Within rev-vdW-DF2, WOI adsorbed on Si-terminated tetragonal WSi2(112) is found to have a ΔZPE of adsorption of 0.04 eV, a net atoms-in-molecules (AIM) charge of the adsorbate of -0.88 e, a ΔΦ_ads at an area of 1.24 nm² per adsorbate of 0.24 eV and a highest harmonic vibrational frequency of the adsorbate of 582 cm⁻¹.

Within PBE0-D3(BJ), the gas-phase reaction InMe2Cl + H2O → InMeCl(OH) + CH4 (remark: not checked against measurements; the barrier from the reactants' complex may be much higher) is found to have a one-step barrier height in enthalpy at 298 K with respect to the free reactants of 52.1 kJ/mol and a ΔS‡ (298 K, 1 bar), one step, relative to separated reactants of -138 J/(mol K).

The reaction RuCp2 → Ru(C5H5)* + C5H5* (RuCp2 = bis(cyclopentadienyl)ruthenium) on 0.25 ML O(hcp)/Ru(0001) in the (2×2) phase (A = 1.01 nm² per cell) was studied in r2SCAN+rVV10 (remark: not checked against measurements), where its annealed-surface reaction energy, separated reactants to adsorbed products equals -1.62 eV.

Within r2SCAN-D4/SMD//B3LYP-D4, the aqueous cleavage of the Si-N bond of Si(NH2)3-NHSi(CH3)3 (a cluster model of SiCN) by acid hydrolysis with H3O⁺ (3 further explicit waters, etchant at 1 mol/L, associative path) (remark: this method missed its lab check) is found to have a Gibbs free energy of the third intermediate (adduct) relative to the separated reactants at 25 °C of -89.8 kJ/mol, a free energy of the adduct INT4 relative to the isolated reactants at 25 °C of -47.2 kJ/mol, a ΔG(TS5) vs. separated reactants (H transfer, 25 °C) of -43.6 kJ/mol, a Gibbs free energy of the fifth intermediate (adduct) relative to the separated reactants at 25 °C of -67.2 kJ/mol and a G(product complex) − G(separated reactants) at 25 °C of -127.6 kJ/mol.

the gas-phase reaction Ru(dmbd)(CO)3 → Ru(dmbd)(CO)2 + CO (dmbd: 2,3-dimethylbutadiene) was studied in a collision-limit estimate on ωB97M-V//PBE0-D3(BJ) (remark: not checked against measurements), where its upper-bound log10 k(p→∞) at 200 °C, with k in s⁻¹ equals 0.7, its upper-bound log10 k(p→∞) at 300 °C, with k in s⁻¹ equals 3.8 and its upper-bound log10 k(p→∞) at 400 °C, with k in s⁻¹ equals 6.0.

a single gas-phase pair of neutral Si and Rh atoms (lowest state found, referenced to the free atoms) was studied in scalar-relativistic PBE0 (remark: not checked against measurements), where its interatomic potential at 1.8 Å equals -2.909 eV and its interatomic potential at 2 Å equals -3.737 eV.

the reaction CoCl2(NH3)(g) + e⁻ → CoCl(NH3)⁺(g) + Cl⁻(g) + e⁻ was studied in CCSD(T)//ωB97X-D3(BJ) (remark: not checked against measurements), where its thermodynamic threshold (T = 0 K) equals 7.54 eV.

The S–C complex (S_Si–C_Si) in diamond cubic Si (charge +1, spin 1/2, about C3v symmetry, nucleus: C with 3 Si at 1.91 Å, part of the defect and with the most spin) was studied in DD-PBE0 on HSE06 geometries (remark: sensitive to the k-mesh; rough, as it's sensitive to the k-mesh), where its ¹³C isotropic hyperfine parameter a_iso equals 50.8 MHz and its ¹³C anisotropic hyperfine parameter b (A∥ = a + 2b) equals 41.0 MHz.